Computed values

Compound & Symmetry & Functional & Remark & Result \\
\hline
Cu2NiO2 & P-3m1 & PBEsol+U+SOC & - & magnetization M 0.32 μB per atom \\
SrCa2Ga3 & P4/mmm & PET-OMAD-S (machine-learned potential) & without LO-TO splitting & highest-frequency Γ mode without LO–TO splitting 179 1/cm \\